First-principles data

Q: What does PET-MAD-S 1.6 (machine-learned potential) give for Zr2Mo3N5 (P-6m2, no. 187)?
A: The energy of formation is -0.88 eV/atom.